First-principles data

Cd2TiO4 [P4322] by r²SCAN -> electron effective mass 0.44 mₑ
Mg2PbS3 [P-3m1] by GGA-PBEsol -> electron effective mass 0.37 mₑ